Ge, point defect Li_Ge
functional: DFT (r2SCAN)
distance between Li and its nearest neighbor Ge in the -2 charge state: 2.33 Å
Li off-site displacement, q = -2: 0.36 Å
distance between Li and its nearest neighbor Ge in the -3 charge state: 2.26 Å
Li off-site displacement, q = -3: 0.34 Å